DFT results

Q: What does GLLB-SC give for wurtzite GaP (P63mc) (+0.8% biaxial strain in the (10-10) plane)?
A: The hole eff. mass (directional harmonic avg.) is 0.275 mₑ.
In experiments on unstrained GaP (sphalerite, F-43m), the hole mass is 0.67 m_e.

Task: estimate the r²SCAN result for Sr2HfSnO6 (I4/m) (remark: doubtful).
Answer: hole eff. mass (directional harmonic avg.) 2.060 mₑ

Q: What does GLLB-SC give for monoclinic Sn2ZrS6 (C2/m, monoclinic) (-2.25% biaxial strain parallel to (001), zero out-of-plane strain)?
A: The hole eff. mass (directional harmonic avg.) is 0.771 mₑ.

Task: estimate the PBEsol result for cubic K3SbO4 (I-43m, cubic).
Answer: hole eff. mass (directional harmonic avg.) 3.760 mₑ

Task: estimate the PBE result for tetragonal SnMg2SiN4 (I-4, tetragonal) (uniaxial strain ε = +1.6% along [001]).
Answer: hole eff. mass (directional harmonic avg.) 1.165 mₑ, E(ε) − E(0) 0.916 meV atom⁻¹ and uniaxial stress σ (positive in tension) 1.510 GPa

Q: What does AM05 give for tetragonal BaFCl (P4/nmm, tetragonal)?
A: The hole eff. mass (directional harmonic avg.) is 1.562 mₑ.

Q: What does r²SCAN give for trigonal ScInO3 (P3m1, trigonal) (-2.4% equibiaxial strain in (11-20)) (remark: doubtful)?
A: The hole eff. mass (directional harmonic avg.) is 1.259 mₑ.

Q: What does GLLB-SC give for a nanosheet of AlSe (uniaxial ε = -0.75% along the shortest lattice translation)?
A: The hole eff. mass (directional harmonic avg.) is 0.781 mₑ.

Q: What does PBEsol give for orthorhombic AlGa4P4As (Imm2, orthorhombic)?
A: The hole eff. mass (directional harmonic avg.) is 0.211 mₑ.

Q: What does PBEsol+D3(BJ) give for trigonal Al2MgSiO6 (P-3m1, trigonal) (+3% equibiaxial strain in (0001))?
A: The hole eff. mass (directional harmonic avg.) is 1.243 mₑ, the E(ε) − E(0) is 20.97 meV atom⁻¹ and the half-trace of the in-plane stress tensor (compression negative) is 10.99 GPa.

Q: What does PBEsol give for trigonal Mo2Se3Te (P3m1, trigonal) (+1.6% equibiaxial strain in (0001))?
A: The hole eff. mass (directional harmonic avg.) is 1.050 mₑ.

Q: What does PBE give for W2TeO9 (Cmmm) (-3.6% uniaxial strain along [100]) (remark: doubtful)?
A: The hole eff. mass (directional harmonic avg.) is 1.708 mₑ and the E(ε) − E(0) is 22.45 meV atom⁻¹.